Calculated properties

HSE06@PBE predicts that ordered ZnS0.5Te0.25Se0.25 [I-42m] has a computed electronic band gap of 2.3 eV.

r²SCAN predicts that Al6SnAu intermetallic [P4/mmm] (1/1 SL) has an E_form of 0.1 eV atom⁻¹.

TPSS gives LaScAl2O6 [P4/mmm] (1 + 1 superlattice) an electron effective mass m* of 0.73 mₑ.

GGA-PBE predicts that Ti4CoNiCu2 intermetallic [P4mm] (1/1 SL) has a volume of 14 Å³ per atom.

MACE-MPA-0 (machine-learned potential) gives As1 Ga1 In1 N1 [Pc] (2/2 SL) a Hill-averaged shear modulus GH of 26.40 GPa, an E_VRH of 70.62 GPa, a Hill-averaged Poisson ratio of 0.337, an estimated Vickers hardness (empirical correlation) of 3.987 GPa, a longitudinal acoustic velocity (polycrystalline average) of 4.288 km s⁻¹ and a polycrystalline shear wave velocity of 2.125 km s⁻¹.

WC gives MgCdO2 [P-4m2] an E_form of -1.9 eV atom⁻¹.

GGA-PBE gives delafossite ScAgO2 [R-3m] (remark: doubtful) a hole conductivity effective mass (directional harmonic mean) of 0.685 mₑ.

GGA-PBE gives ordered Sn0.5Ge0.5Se0.5S0.5 [Pm] (3/3 SL) (remark: doubtful: differences from other cells or methods may come from unequal k-meshes, smearings or other settings) an average nearest-neighbor distance of 2.672 Å.

Experiment gives MoN (phase not stated) a formation enthalpy of -70 kJ/mol. GGA-PBE predicts that MoN [P63/mmc] has an E_form of -0.4 eV atom⁻¹.

revTPSS predicts that ordered Hf0.5Zr0.5Sn0.5Si0.5O4 [I-4m2] (1/1 SL) (remark: doubtful: it includes the strain energy of another functional's geometry) has an E_form of -2.7 eV atom⁻¹.

PBE+D3(BJ) predicts that ordered Hg0.5Zn0.5Te0.5Se0.5 [R3m] has an E_form of -0.3 eV atom⁻¹.

In experiments on TiSi (Pnma), the formation enthalpy is -159 kJ/mol. WC gives FeB-type TiSi [Pnma] (remark: doubtful: it includes the strain energy of another functional's geometry) an E_form of -0.8 eV atom⁻¹.

GGA-PBEsol gives TiTaRu2 intermetallic [P4/mmm] a volume of 15 Å³ per atom.

DFT-LDA predicts that NaAgIn2Se4 [Pc] (2 + 2 superlattice) has an electron effective mass m* of 0.08 mₑ.

GGA-PBEsol gives RbLiSe [P4/nmm] a hole conductivity effective mass (directional harmonic mean) of 0.882 mₑ.

HSE06@PBE predicts that a 2D form of Se1 Te1 W1 (180°-twisted bilayer, Se-on-Te stacking) has a computed direct band gap of 1.436 eV.